DFT results

Crystal	Symmetry	System	Method	Remark	low-temperature effective formation energy at exact stoichiometry [eV]
Al$_3$Ni$_2$	#164	Al$_\text{i}$	r2SCAN + dilute-defect thermodynamics	not checked against measurements	0.68
Hf$_2$Si	#140	V$_\text{Si}$	PBEsol + dilute-defect thermodynamics	not checked against measurements	2.58
Al$_3$Pt$_2$	#164	V$_\text{Al}$, the 2d Al site	RPBE + dilute-defect thermodynamics	not checked against measurements	1.84
Al2Ti	Cmmm	Al on Ti's site, with the a axis shorter than b	RPBE + dilute-defect thermodynamics	not checked against measurements	1.05